bare (001) face of TiSi2 in the C54 structure (Strukturbericht notation), reaction MoCl5 → MoCl4* + Cl* at a full inhibitor layer of butanal (bound by butanal → C4H7O* + H*; 3.8 per nm²), less one molecule per cell,, 1.57 nm² supercell, gas pressure 10 Pa | transition-state theory on rev-vdW-DF2//r²SCAN+rVV10 (remark: not checked against measurements; an unconfirmed saddle; other bonds change too; the inhibitors move aside, over an unknown barrier; the slab has a lower form; with estimated vibrations) | log10 of the net rate per site in s⁻¹ at 250 °C, ignoring competing reactions: 4.1 | log10 of the net rate per site in s⁻¹ at 400 °C, ignoring competing reactions: 4.1 | log10 of the net rate per site in s⁻¹ at 550 °C, ignoring competing reactions: 4.0
bare W(110), reaction Ru(EtCp)2 → C14H17Ru* + H* (by C-H scission; Ru(EtCp)2 = bis(ethylcyclopentadienyl)ruthenium) at a full inhibitor layer of pyridine (bound by pyridine → C5H4N* + ½ H2; 4.7 per nm²), 1.48 nm² cell, gas at 10 Pa | transition-state theory on rev-vdW-DF2//r²SCAN+rVV10 (remark: not checked against measurements; assumes that the H is carried off; the inhibitors move aside, over an unknown barrier; with estimated vibrations) | log10 of the net rate per site in s⁻¹ at 150 °C, ignoring competing reactions: -17.7 | log10 of the net rate per site in s⁻¹ at 250 °C, ignoring competing reactions: -14.6 | log10 of the net rate per site in s⁻¹ at 350 °C, ignoring competing reactions: -12.5
bare Mo(110), reaction MoO2Cl2 → MoO2Cl* + Cl* at a full inhibitor layer of C6H6 (bound by C6H6 → C6H5* + ½ H2; 2.6 per nm²), less one molecule per cell,, 1.54 nm² cell, gas at 10 Pa | transition-state theory on rev-vdW-DF2//r²SCAN+rVV10 (remark: not checked against measurements; the product can fall back, so it assumes a further step that takes 1 s; with estimated vibrations) | log10 of the net rate per site in s⁻¹ at 250 °C, ignoring competing reactions: -1.1 | log10 of the net rate per site in s⁻¹ at 400 °C, ignoring competing reactions: -0.9 | log10 of the net rate per site in s⁻¹ at 550 °C, ignoring competing reactions: -0.7
clean Cu(111), reaction [C6H6N]* + HfCp2Cl2 → Cl* + [C6H6N]Hf(C5H5)2Cl (HfCp2Cl2 = dichlorobis(cyclopentadienyl)hafnium) at a full inhibitor layer of aniline (bound by aniline → C6H6N* + ½ H2; 5.4 per nm²), 1.48 nm² supercell, gas pressure 10 Pa | transition-state theory on r²SCAN+rVV10 (remark: not checked against measurements; a higher saddle may lie on the way; a surface atom is drawn up, over an unknown barrier; an inhibitor lifts off the surface, over an unknown barrier; an unconfirmed saddle; with estimated vibrations) | log10 of the net rate per site in s⁻¹ at 150 °C, ignoring competing reactions: -24.0 | log10 of the net rate per site in s⁻¹ at 250 °C, ignoring competing reactions: -19.7 | log10 of the net rate per site in s⁻¹ at 350 °C, ignoring competing reactions: -16.7
amorphous SiO2 surface bearing 4.1 OH groups per nm², reaction O-[C3H9Si]* + Ru(acac)3 → O-Ru(acac)2* + [C3H9Si]acac (Ru(acac)3 = tris(acetylacetonato)ruthenium) at a full inhibitor layer of (dimethylamino)trimethylsilane (bound by SiMe3(NMe2) + H* → SiC3H9* + C2H7N; 2.8 per nm²), 1.45 nm² supercell, gas pressure 10 Pa | transition-state theory on HSE06-D3(BJ)//r²SCAN+rVV10 (remark: not checked against measurements; crowded by its periodic images; from a constrained structure, not a true saddle; one patch of a glass that a learned potential made; the final products' energy is unknown; the slab has a lower form; with estimated vibrations) | log10 of the net rate per site in s⁻¹ at 150 °C, ignoring competing reactions: -48.7 | log10 of the net rate per site in s⁻¹ at 250 °C, ignoring competing reactions: -40.4 | log10 of the net rate per site in s⁻¹ at 350 °C, ignoring competing reactions: -34.7
clean Ru(0001), reaction HfCp2Cl2 → C10H9Cl2Hf* + H* (by C-H scission; HfCp2Cl2 = dichlorobis(cyclopentadienyl)hafnium) at a full inhibitor layer of butanethiol (bound by BuSH → C4H9S* + ½ H2; 5.7 per nm²), 1.57 nm² supercell, gas pressure 10 Pa | transition-state theory on rev-vdW-DF2//r²SCAN+rVV10 (remark: not checked against measurements; a surface atom is drawn up, over an unknown barrier; from a constrained structure, not a true saddle; the final products' energy is unknown; the inhibitors move aside, over an unknown barrier; with estimated vibrations) | log10 of the net rate per site in s⁻¹ at 150 °C, ignoring competing reactions: -79.1 | log10 of the net rate per site in s⁻¹ at 250 °C, ignoring competing reactions: -64.3 | log10 of the net rate per site in s⁻¹ at 350 °C, ignoring competing reactions: -54.3
amorphous HfO2 surface bearing 6.7 OH groups per nm², reaction HfI4 → HfI4* (between the inhibitors) at a full inhibitor layer of (dimethylamino)trimethylsilane (bound by SiMe3(NMe2) + H* → SiC3H9* + C2H7N; 2.5 per nm²), less one molecule per cell,, 1.19 nm² supercell, gas pressure 10 Pa | transition-state theory on r²SCAN+rVV10 (remark: not checked against measurements; a higher saddle may lie on the way; a lower path may exist; from a constrained structure, not a true saddle; one patch of a glass that a learned potential made; the product can fall back, so it assumes a further step that takes 1 s; the top may be a constrained point on the way into the layer; with estimated vibrations) | log10 of the net rate per site in s⁻¹ at 150 °C, ignoring competing reactions: 2.8 | log10 of the net rate per site in s⁻¹ at 250 °C, ignoring competing reactions: 2.3 | log10 of the net rate per site in s⁻¹ at 350 °C, ignoring competing reactions: 0.8
amorphous Al2O3 surface bearing 7.2 OH groups per nm², reaction [C2H5O]* + Ru(tmm)(CO)3 → [C2H5O]Ru(tmm)(CO)2* + CO (Ru(tmm)(CO)3 = tricarbonyl(trimethylenemethane)ruthenium) at a full inhibitor layer of ethanol (bound by EtOH + OH* → C2H5O* + H2O; 5.4 per nm²), less one molecule per cell,, 1.11 nm² supercell, gas pressure 10 Pa | transition-state theory on optB88-vdW//r²SCAN+rVV10 (remark: not checked against measurements; a spectator ligand has slipped on or left its metal; from a constrained structure, not a true saddle; one patch of a glass that a learned potential made; the separated products may be too high; the slab has a lower form; the true top may be higher; with estimated vibrations) | log10 of the net rate per site in s⁻¹ at 150 °C, ignoring competing reactions: -17.1 | log10 of the net rate per site in s⁻¹ at 250 °C, ignoring competing reactions: -14.1 | log10 of the net rate per site in s⁻¹ at 350 °C, ignoring competing reactions: -12.1
amorphous Si3N4 surface with 4.3 NH2 nm⁻² and 4.3 NH nm⁻², reaction [C5H7O2]* + Mo(CO)6 → [C5H7O2]Mo(CO)5* + CO at a full inhibitor layer of acetylacetone (enol) (bound by Hacac + NH2* → C5H7O2* + NH3; 3.4 per nm²), less one molecule per cell,, 1.16 nm² supercell, gas pressure 10 Pa | transition-state theory on r²SCAN+rVV10 (remark: not checked against measurements; an unconfirmed saddle; its edge-sharing tetrahedra may be unusually reactive; one patch of a glass that a learned potential made; the slab has a lower form; with estimated vibrations) | log10 of the net rate per site in s⁻¹ at 150 °C, ignoring competing reactions: -7.8 | log10 of the net rate per site in s⁻¹ at 250 °C, ignoring competing reactions: -6.3 | log10 of the net rate per site in s⁻¹ at 350 °C, ignoring competing reactions: -5.3
amorphous WO3 with an OH density of 4.1 nm⁻², as a model of native W oxide, reaction O-H* + HfCl4 → O-HfCl3* + HCl at a full inhibitor layer of bis(dimethylamino)dimethylsilane (bound by SiMe2(NMe2)2 + 2 H* → SiC4H13N* + C2H7N; 2.0 per nm²), less one molecule per cell,, 1.46 nm² supercell, gas pressure 10 Pa | transition-state theory on rev-vdW-DF2//r²SCAN+rVV10 (remark: not checked against measurements; an unconfirmed saddle; one patch of a glass that a learned potential made; with estimated vibrations) | log10 of the net rate per site in s⁻¹ at 150 °C, ignoring competing reactions: 4.2 | log10 of the net rate per site in s⁻¹ at 250 °C, ignoring competing reactions: 4.1 | log10 of the net rate per site in s⁻¹ at 350 °C, ignoring competing reactions: 4.1
pristine (100) surface of TiN, reaction Ru(tmm)(CO)3 → Ru(tmm)(CO)2* + CO* (Ru(tmm)(CO)3 = tricarbonyl(trimethylenemethane)ruthenium) at a full inhibitor layer of butylphosphonic acid (bound by BuPO3H2 → PC4H10O3* + ½ H2; 5.6 per nm²), less one molecule per cell,, 1.78 nm² supercell, gas pressure 10 Pa | transition-state theory on r²SCAN+rVV10 (remark: not checked against measurements; from a constrained structure, not a true saddle; the final products' energy is unknown; with estimated vibrations) | log10 of the net rate per site in s⁻¹ at 150 °C, ignoring competing reactions: -42.2 | log10 of the net rate per site in s⁻¹ at 250 °C, ignoring competing reactions: -34.6 | log10 of the net rate per site in s⁻¹ at 350 °C, ignoring competing reactions: -29.4